{"formula": "BaFeSi3", "sg": "I4mm", "case": "(100) surface, 12.7 Å film", "xc": "HISS", "remark": "doubtful", "work function φ [eV]": 3.07}